Crystal & Symmetry & Method & E$_{form}$ [eV/atom] \\
\hline
tetragonal ordered Mg$_{0.2}$Cd$_{0.8}$O & #82 & r2SCAN+rVV10 & -1.52 \\
triclinic VZn$_{2}$BiO$_{6}$ & #2 & r²SCAN & -1.92 \\
trigonal ZnNi$_{2}$Si$_{2}$ & #164 & r²SCAN & -0.37 \\
rhombohedral AlBiO$_{3}$ & - & r2SCAN0 & -2.25 \\
ν-DyBO$_{3}$ & - & r2SCAN0 & -3.43 \\
rhombohedral Sb$_{2}$TeSe$_{2}$ & #160 & r2SCAN+rVV10 & -0.23 \\
orthorhombic AuGeTe & #31 & r²SCAN & -0.04 \\
trigonal Cu$_{2}$SiSe$_{3}$ & #144 & r2SCAN+D4 & -0.34 \\